Compound & Space group & Case & Method & Result \\
\hline
CsMgTlTe2 & C2/m & - & DFT (PBEsol) & elastic-constant Debye temperature TD 113.1 K; harmonic average of the effective mass of holes over crystal directions 3.699 m_e \\
Zr2Cu2P3 & P-1 & neutral P on the Cu site (P_Cu) (4-fold site), simulation box of 28 atoms & DFT (r2SCAN) & DOS within ~0.4 eV of EF 0.322 states/eV per atom \\